Calculated properties

At the DFT-PBEsol level, the (101̄1) face of KSbO₃ in R3̄ (13.6 Å thin film) shows a valence band maximum below the vacuum level of 4.9 eV.
At the DFT-PBEsol level, a neutral vacancy on the sulfur sublattice (V_{S}) in CdMnSSe in R3m (32-atom simulation cell) shows an average displacement of first-nearest-neighbor atoms away from the defect site of -0.151 Å and a maximum atomic displacement in the host lattice of 0.454 Å.
According to DFT-PBE, HfSiTe₄ in Cmc2₁ has a computed Eg (direct) of 0.563 eV.
According to DFT-PBEsol, CuPt-ordered In₀.₅Al₀.₅P in R3m has a heat of formation of -0.4 eV per atom.
At the PBE+D3(BJ) level, a free-standing 2D crystal of MoSeTe in R3m (3-layer slab) (remark: doubtful) shows an electron affinity χ of 5.3 eV.
At the DFT-PBEsol level, the (001) face of MnP-type NiGe (11.5 Å thin film) shows a mean NN distance of 2.332 Å, a geometric slab thickness excluding atomic radii of 10.24 Å and a smallest interatomic separation of 2.319 Å.
At the PET-OMat-S+D3(BJ) (machine-learned potential) level, the (0001) surface of Sc2O3 in R-3c (4.8 Å film) shows a surface energy per unit area of 1.8 J m⁻².
At the DFT (LDA) level, the (101̄0) face of CoNi₂Si₆ in P3̄m1 (9.8 Å thin film) shows a computed Eg of 0.0 eV.
According to SevenNet-0 (machine-learned potential), V3Cr3Si2 in R32 has a heat of formation of -0.5 eV per atom.
According to r2SCAN+rVV10, a free-standing 2D crystal of CdI2-type SnSe₂ (2-layer slab) has a valence band maximum below the vacuum level of 6.3 eV.
According to DFT-PBEsol, the (112̄0) face of KLuF₄ in R3̄m (7.7 Å thin film) has a surface energy per unit area of 0.4 J m⁻².
According to DFT-PBEsol, Pb4SnS4Te in Cm has a unit cell dimension a of 7.321 Å, a b lattice parameter of 4.227 Å and a length of lattice vector c of 17.40 Å.